First-principles data

Task: estimate the HSE06 on r²SCAN geometries result for a Zn atom (bonded to 3 O; to 4 O without the defect; 1.66 Å from the defect) at an O vacancy holding one H (charge -1; as H on metal; the missing O was bonded to 1 In, 1 Ga and 1 Zn; nearest metals Zn at 1.7 Å, Ga at 1.7 Å, In at 2.3 Å, In at 2.8 Å and Zn at 3.2 Å) in amorphous mixed oxide of indium, gallium and zinc in the atomic proportions 2:1:3 (remark: such values missed their lab check; a learned potential made the glass; it may ionize in a larger cell; metals trap two of the electrons, and in HSE06 such forms are almost never as stable as charge +1; the sign means little, as η is near 1).
Answer: quadrupole coupling C_Q of ⁶⁷Zn 11.6 MHz